ZrH2Po (No. 160)
functional: r²SCAN
electron density of states mass: 1.3 m_e
effective density of conduction states at 300 K: 3.5e+19 per cm³
distance to the next conduction band: 0.83 eV
hole mass: 0.27 m_e
hole density of states mass: 1.4 m_e
effective density of valence states at 300 K: 4.2e+19 per cm³

Hf6RuIr5 (No. 10), 99Ru Mössbauer spectrum
functional: r²SCAN
isomer shift against Ru metal (Ru): -0.17 mm/s
quadrupole coupling (Ru): 0.38 mm/s
field gradient Vzz (Ru): 4.92 ×10²¹ V/m²
field gradient's asymmetry (Ru): 0.42